SbAs3Se6 (space group P21) by a fit to the RPA's screening (on r²SCAN's bands) → inverse screening length μ 1.19 Å⁻¹
AgMgCdInTe4 (space group I-4) by a fit to the RPA's screening (on r²SCAN's bands) → inverse screening length μ 1.12 Å⁻¹
Ca3GeO (space group Pnma) by a fit to the RPA's screening (on r²SCAN's bands) → inverse screening length μ 1.21 Å⁻¹
chalcopyrite MgGeAs2 by a fit to the RPA's screening (on r²SCAN's bands) → inverse screening length μ 1.14 Å⁻¹
PbMg8Hg3S12 (space group P1) by a fit to the RPA's screening (on r²SCAN's bands) → inverse screening length μ 1.18 Å⁻¹
M-YTaO4 (space group C2/c) by a fit to the RPA's screening (on r²SCAN's bands) → inverse screening length μ 1.46 Å⁻¹
Ca3SiO4Cl2 (space group P21/c) by a fit to the RPA's screening (on r²SCAN's bands) → inverse screening length μ 1.35 Å⁻¹
Tm2S3 (space group P21/m) by a fit to the RPA's screening (on r²SCAN's bands) → inverse screening length μ 1.30 Å⁻¹
GaSiO3 (space group P-31m) by a fit to the RPA's screening (on r²SCAN's bands) → inverse screening length μ 1.40 Å⁻¹
Zn3BeS4 (space group R3m) by a fit to the RPA's screening (on r²SCAN's bands) → inverse screening length μ 1.30 Å⁻¹
InVO4 (space group Cmcm) by a fit to the RPA's screening (on r²SCAN's bands) → inverse screening length μ 1.36 Å⁻¹
CdIn2Se4 (space group I-42m) by a fit to the RPA's screening (on r²SCAN's bands) → inverse screening length μ 1.17 Å⁻¹
Na3OBr (space group Pm-3m) by a fit to the RPA's screening (on r²SCAN's bands) → inverse screening length μ 1.16 Å⁻¹
Ba4AgAuO6 (space group Cmcm) by a fit to the RPA's screening (on r²SCAN's bands) → inverse screening length μ 1.34 Å⁻¹
Ga3AlSe4 (space group P63mc) by a fit to the RPA's screening (on r²SCAN's bands) → inverse screening length μ 1.19 Å⁻¹
AgZnGaS3 (space group Cm) by a fit to the RPA's screening (on r²SCAN's bands) → inverse screening length μ 1.28 Å⁻¹